DFT results

r²SCAN gives SrNaP in P4/nmm, #129 a ΔE (half-Heusler) of -9 meV per atom.

r²SCAN gives CaNaSb in P4/nmm, #129 a ΔE (half-Heusler) of -8 meV per atom.

r²SCAN gives CdNaAs in Pnma, #62 a ΔE (half-Heusler) of 28 meV per atom.

r²SCAN predicts that CdNaP in P4/nmm, #129 has a ΔE (half-Heusler) of -4 meV per atom.